| Crystal | Space group | Method | Average interband contribution to Im(ε) in the 800–2500 nm range |
|---|---|---|---|
| Sr<sub>2</sub>Ir<sub>3</sub>As<sub>4</sub> | Fmmm | DFT-r2SCAN | 6.2 |